{"formula": "Sr2PBr", "sg": "R-3m, No. 166", "xc": "hybrid DFT (HSE06)", "computed lowest direct bandgap [eV]": 2.36}
{"formula": "BiBa2Cl", "sg": "R-3m, No. 166", "xc": "hybrid DFT (HSE06)", "computed lowest direct bandgap [eV]": 1.43}
{"formula": "chalcopyrite GaCuSe2", "xc": "hybrid DFT (HSE06)", "computed lowest direct bandgap [eV]": 1.35, "observed": "band gap = 1.68 eV (chalcopyrite, 300 K)"}
{"formula": "K2HfBr6", "sg": "Fm-3m", "xc": "hybrid DFT (HSE06)", "computed lowest direct bandgap [eV]": 4.21}